GaAlAs2 (P-4m2) with O on 1.56% of the As sites (3.4×10²⁰ cm⁻³), ordered alloy, periodic array of neutral dopants, at the undoped r2SCAN lattice, site symmetry mm2; r2SCAN meta-GGA (remark: not checked against measurements; another form is close in energy, and other methods may prefer it); mean nearest-neighbour distance of oxygen: 2.415 Å; smallest first-neighbour distance around oxygen: 1.749 Å; length of the longest bond between oxygen and its nearest neighbours: 3.082 Å; O off-center displacement: 0.79 Å; net magnetisation per impurity atom: 0.97 Bohr magnetons; average nearest-neighbor distance of the replaced atom in the undoped crystal: 2.457 Å